HSE06 on r2SCAN+rVV10 geometries run on a free-standing (011) film of 6 cation layers cut from monoclinic (P21/c) HfO2, bare (remark: not checked against measurements) finished: surface energy σ (mean of both faces) = 1.60 J/m2, energy difference E − Em (m: bulk monoclinic P21/c phase) = 621.9 meV per cation, absolute vacuum-level difference between the two surfaces = 0.00 eV
r2SCAN on r2SCAN+rVV10 geometries run on a free-standing (001) film of 6 cation layers cut from tetragonal (P42/nmc) ZrO2, indexed on a 3.6 × 3.6 × 5.2 Å cell, at -1.5% biaxial strain, bare (remark: not checked against measurements) finished: surface energy σ (mean of both faces, relative to the equally strained crystal) = 1.35 J/m2, total energy referenced to the zero-strain bulk monoclinic phase (space group P21/c) = 468.4 meV per cation, ΔE_bulk of the parent crystal at the same strain vs. the strain-free m-phase (P21/c) = 115.0 meV per cation, absolute vacuum-level difference between the two surfaces = 0.00 eV
LDA on r2SCAN+rVV10 geometries run on a free-standing (100) film of 6 cation layers cut from monoclinic (P21/c) Hf0.5Zr0.5O2, Hf and Zr in alternate planes, with 4 H2O taken up on each face per 27 Å² cell (remark: the same calculation in r2SCAN+rVV10 missed its lab check) finished: surface energy σ (mean of both faces, relative to the crystal and free H2O at 0 K) = -1.68 J/m2, adsorption energy per H2O relative to the bare film (negative if favorable) = -1.540 eV
r2SCAN+rVV10 run on unsupported orthorhombic TiO2(001) film (α-PbO2 type, Pbcn, 6 cation layers), Miller indices referred to a 4.5 × 5.5 × 4.9 Å cell, clean surface (remark: not checked against measurements) finished: surface energy σ (mean of both faces) = 1.54 J/m2, absolute vacuum-level difference between the two surfaces = 0.00 eV
RPBE on rescaled PBEsol geometries run on WSi2 (210) surface, C11b structure, unreconstructed, vicinal to (110) (remark: not checked against measurements) finished: surface energy σ = 2.27 J/m2